Cs2Rb2OBr2 in I4/mmm, F-for-O substitution (FO), substituted fraction x = 1/5 by LDA (remark: doubtful: it includes the strain energy of another functional's geometry) => energy of substitution -2.02 eV
germanium diiodide (GeI2) in P6_3mc, Ga-for-Ge substitution (GaGe), substituted fraction x = 1/8 by rVV10 => energy of substitution 0.20 eV
ScHfRuCo in P4mm, Nb substituting for Hf, 1 in 8 by PBEsol => energy of substitution 0.78 eV
Na2ScSbSe4 in P2/m, Sn-for-Sb substitution (SnSb), substituted fraction x = 1/4 by PET-OMat-S (machine-learned potential) => energy of substitution -0.21 eV
BaSrAg2Te2F2 in P4mm, Pb-for-Sr substitution (PbSr), substituted fraction x = 1/4 by LDA (remark: doubtful: it includes the strain energy of another functional's geometry) => energy of substitution 4.02 eV
Sc2GeTe in R3m, Se substituting for Te, 1 in 7 by PET-MAD-S 1.6 (machine-learned potential) => energy of substitution -0.67 eV
MgZr3N in Pm-3m, Hf-for-Zr substitution (HfZr), substituted fraction x = 1/24 by r2SCAN+SOC => energy of substitution 0.17 eV
HfZr2N in R-3m, O substituting for N, 1 in 7 by HSE06 (remark: doubtful: it includes the strain energy of another functional's geometry) => energy of substitution -1.56 eV
In6NPAs4 in Pm, Si-for-As substitution (SiAs) (site 2 of 4), substituted fraction x = 1/8 by optB88-vdW (remark: doubtful: it includes the strain energy of another functional's geometry) => energy of substitution 1.44 eV
SrRuSi3 in I4mm, Al substituting for Si (4-fold site), 1 in 27 by PBEsol => energy of substitution 0.33 eV
AgCu3Al12 in Fmmm, Au substituting for Cu (next to 4 Ag and 8 Al), 1 in 6 by r²SCAN => energy of substitution -0.27 eV
Mg2Cd2S3Se in P3m1, In-for-Cd substitution (InCd) (next to 1 S and 3 Se), substituted fraction x = 1/8 by HSE06 (remark: doubtful: it includes the strain energy of another functional's geometry) => energy of substitution 1.39 eV
TiRh3 in P6_3/mmc, Fe-for-Rh substitution (FeRh), substituted fraction x = 1/18 by r2SCAN+rVV10 => energy of substitution 0.58 eV
arsenic telluride (As2Te3) in P-1, Br-for-Te substitution (BrTe) (6-fold site), substituted fraction x = 1/21 by HSE06+D3(BJ) => energy of substitution -0.29 eV
Cd5Zn5S8Te2 in P1, In-for-Cd substitution (InCd) (site 5 of 5), substituted fraction x = 1/10 by HSE06 => energy of substitution 1.32 eV
Ca2Pt2Ga in P-1, Al substituting for Ga, 1 in 6 by AM05 (remark: doubtful: it includes the strain energy of another functional's geometry) => energy of substitution -0.11 eV